Computed values

| compound | space group | system | functional | remark | vacuum work function [eV] |
|---|---|---|---|---|---|
| TaNi₅ | C2/m, #12 | (1 0 0) surface, film thickness 15.2 Å | optB88-vdW | - | 4.47 |
| WCr4 | I4/m | (110) surface, 9.2 Å film | LDA | - | 4.13 |
| Mg₃Rh₂NiIn₃ | P6̄2m, #189 | (101̄0) surface, film thickness 6.5 Å | r2SCAN+rVV10 | - | 4.20 |
| TiRh₈ | - | (110)-oriented film, approx. thickness: 11 Å, orientation: {100} (parent cubic basis) | vdW-DF2 | - | 4.89 |
| MnCo₃Ga₂ | Cmmm, #65 | (0 1 0) surface, film thickness 17.8 Å | HSE06 | doubtful | 4.59 |
| Sr2YS3 | P-3m1 | (10-10) surface, 10.5 Å film | r2SCAN+D3(BJ) | - | 3.19 |
| HfZr₂Zn₃ | P4/mmm, #123 | (1 1 0) surface, film thickness 11.6 Å | r²SCAN | - | 4.16 |
| ZrCoZn | P6̄2m, #189 | (101̄0) surface, film thickness 11.7 Å | MVS | - | 3.68 |
| Ti6RuFe | - | (100) film, about 11 Å thick ({110} on the underlying tetragonal axes), with Ni for the outermost Fe | HSE06 | - | 4.13 |
| BaZnSn₂ | Cmcm, #63 | (0 0 1) surface, film thickness 7.1 Å | r²SCAN | - | 3.87 |
| scandium nickel borocarbide | - | (100)-oriented film, with a thickness of about 8 Å, orientation given in the ordered crystal's own axes | HSE06 | - | 4.24 |
| Rb₂OsF₆ | Fm3̄m, #225 | (1 1 1) surface, film thickness 14.9 Å | PBEsol | - | 3.83 |
| MgNb₂S₄ | Pnnm, #58 | (1 0 0) surface, film thickness 14.3 Å | r²SCAN | - | 4.67 |
| Y7Pd2S2 | Imm2 | (010) surface, 22.3 Å film | HSE06 | - | 3.61 |
| CrRh₂ | P6₃/mmc, #194 | (0001) surface, film thickness 12.7 Å | HSE06 | - | 4.52 |
| Ta₂Se | P4/nmm, #129 | 2D sheet, thickness 1 layer | r2SCAN+D3(BJ) | - | 3.66 |
| CrRh₃ | Pm3̄m, #221 | (1 1 1) surface, film thickness 4.3 Å | PBEsol+SOC | - | 5.03 |
| NbRu2Al | P4/mmm | (110) surface, 4.4 Å film | PBEsol | - | 4.66 |
| Au6Sn2Bi | C2/c | (001) surface, 3.5 Å film | r2SCAN+D3(BJ) | - | 4.45 |
| LaTi2Ga4 | - | (100) film, about 14 Å thick (on the ordered crystal's own axes) | PBEsol | - | 4.36 |
| MgPtIn | F-43m | (110) surface, 13.4 Å film | mBEEF | - | 4.14 |
| Sn₂Te₃ | R3̄m, #166 | 2D sheet, 2 monolayers | PBEsol | - | 4.84 |
| SrZn₂Ge₂ | P4/nmm, #129 | (1 0 0) surface, film thickness 6.5 Å | r²SCAN | - | 4.04 |
| MgSc₃Ni₂ | P4/mmm, #123 | (1 1 0) surface, film thickness 8.9 Å | r2SCAN+rVV10 | - | 3.51 |